First-principles data

Compound  Space group  Theory  Remark  Enthalpy of formation [eV atom⁻¹]  measured
Li2MgSnSe2S2  Pc  r²SCAN+D3(BJ)  doubtful: it includes the strain energy of another functional's geometry  -1.20  -
AlAgSiTe<sub>3</sub>Se  No. 1  r²SCAN  -  -0.37  -
Nb2Pt2Ag5Pd3  Cm  HSE06  -  -0.18  -
Zr2Pd2Au  Cmcm  HSE06  doubtful: it includes the strain energy of another functional's geometry  -0.80  -
Lu<sub>2</sub>SiGeO<sub>7</sub>  No. 8  SevenNet-0 (machine-learned potential)  -  -3.00  -
Mg2Al2Se3Te2  P-3m1  r²SCAN+D3(BJ)  -  -1.05  -
Co4Ga3Al  P4/mmm  rMS-RPBEl  doubtful: it includes the strain energy of another functional's geometry  -0.39  -
Na2Pb2S3  C2/m  BLYP  doubtful: it includes the strain energy of another functional's geometry  -0.85  -
corundum-type V2O3  R-3c  PBEsol  doubtful  -2.40  formation enthalpy -1219.6 kJ/mol (rhombohedral, 298 K)
In<sub>3</sub>SbTe<sub>2</sub>  No. 71  PBEsol  -  -0.22  -
SnTiHfSe<sub>5</sub>S  No. 8  r²SCAN+D3(BJ)  -  -1.11  -
Li<sub>4</sub>Si<sub>2</sub>TeSe<sub>4</sub>S  No. 8  r²SCAN  -  -0.96  -
Sn<sub>3</sub>Au<sub>2</sub>Pd  No. 167  PBEsol  -  -0.33  -
In<sub>2</sub>Zn<sub>2</sub>O<sub>5</sub>  No. 160  MACE-MPA-0 (machine-learned potential)  -  -1.59  -
CuCo<sub>3</sub>Pt<sub>2</sub>Ti<sub>2</sub>  No. 6  PET-OMat-S (machine-learned potential)  -  -0.44  -
Cd<sub>4</sub>Rb<sub>2</sub>Cs<sub>2</sub>Sb<sub>3</sub>As  No. 107  MACE-MPA-0 (machine-learned potential)  -  -0.40  -
Ir<sub>8</sub>BaP<sub>4</sub>  No. 87  r²SCAN  -  -0.58  -
Zr<sub>5</sub>Te<sub>3</sub>S  No. 8  PBEsol  -  -1.03  -
Rh12CoNi3  P4/mmm  vdW-DF  doubtful: it includes the strain energy of another functional's geometry  0.07  -
Co<sub>2</sub>RuLa  No. 160  r²SCAN  -  -0.02  -
GaAl<sub>3</sub>Ca<sub>2</sub>B<sub>4</sub>O<sub>14</sub>  No. 146  BEEF-vdW  doubtful: it includes the strain energy of another functional's geometry  -2.79  -
PdLiH  No. 123  r²SCAN-L  doubtful: it includes the strain energy of another functional's geometry  -0.40  -
In<sub>2</sub>Se<sub>3</sub>S<sub>2</sub>  No. 8  r²SCAN+D3(BJ)  -  -0.39  -
CuRh<sub>5</sub>  No. 123  HSE06  doubtful: it includes the strain energy of another functional's geometry  0.04  -